## chlorine-modified monoclinic HfO2(-111) (formerly bare, O substituted by 2 Cl, 0.8 per nm²), recoil ejection of HfCl2 from the surface, outward-normal kick to the whole HfCl2 group incl. shared ligands, 5 Hf-O and 3 Cl-Hf bonds to the surface, Hf 1.77 Å below the highest atom, 1.31 nm² cell, 0 K
PBEsol on r2SCAN geometries results
remark: not checked against measurements
frozen-fragment dissociation energy for loss of neutral HfCl2: 19.29 eV